Simulation summary

We ran DFT (r2SCAN) on TiAlCl₆ in R-3 and found that its density ρ is 2.787 g/cm³, its nearest-neighbor distance averaged over all atoms is 2.350 Å, its cell length a is 6.031 Å, its lattice constant c is 16.32 Å and its average distance between Cl and its 2 nearest neighbours is 2.385 Å.

When Ta2Pd18In3Ga in I4/mmm is calculated with DFT (r2SCAN), the density ρ is 12.04 g/cm³, the nearest-neighbor distance averaged over all atoms is 2.755 Å, the cell length a is 5.596 Å, the lattice constant c is 23.71 Å, the average distance between Ga and its 12 nearest neighbours is 2.817 Å and the average distance between In and its 12 nearest neighbours is 2.797 Å.

We ran hybrid DFT (HSE06) on Sr₄LiAg₃Te₄F₄ in I-42m and found that its density ρ is 5.785 g/cm³, its nearest-neighbor distance averaged over all atoms is 2.681 Å, its cell length a is 6.141 Å, its lattice constant c is 19.30 Å, its average distance between Li and its 8 nearest neighbours is 2.945 Å and its average distance between Ag and its 8 nearest neighbours is 2.972 Å.

We ran DFT (PBEsol) on CePd₂Al₃In₅ in Cm and found that its density ρ is 7.396 g/cm³, its nearest-neighbor distance averaged over all atoms is 2.677 Å, its cell length a is 12.16 Å, its cell parameter along the b axis is 4.676 Å, its lattice constant c is 9.388 Å and its β angle of the conventional unit cell is 122.0 °.

We ran DFT (r2SCAN) on Ru₄NiAl₅ in C2/m and found that its density ρ is 7.654 g/cm³, its nearest-neighbor distance averaged over all atoms is 2.534 Å, its cell length a is 12.57 Å, its cell parameter along the b axis is 4.188 Å, its lattice constant c is 5.122 Å and its β angle of the conventional unit cell is 105.9 °.

When Mo₁₂SnPb₃ in Fm-3 is calculated with DFT (r2SCAN), the density ρ is 11.55 g/cm³, the nearest-neighbor distance averaged over all atoms is 2.631 Å, the cell length a is 10.29 Å, the average distance between Sn and its 12 nearest neighbours is 2.851 Å and the average distance between Pb and its 12 nearest neighbours is 2.883 Å.

We ran DFT (r2SCAN) on Ga₆Al₂PNAs₆ in Amm2 and found that its density ρ is 4.873 g/cm³, its nearest-neighbor distance averaged over all atoms is 2.270 Å, its cell length a is 7.801 Å, its cell parameter along the b axis is 7.748 Å, its lattice constant c is 10.90 Å and its average distance between P and its 4 nearest neighbours is 2.387 Å.

When Zn8N4HF3 in C222 is calculated with hybrid DFT (HSE06), the density ρ is 6.007 g/cm³, the nearest-neighbor distance averaged over all atoms is 2.086 Å, the cell length a is 5.821 Å, the cell parameter along the b axis is 10.39 Å, the lattice constant c is 5.822 Å and the average distance between F and its 4 nearest neighbours is 2.137 Å.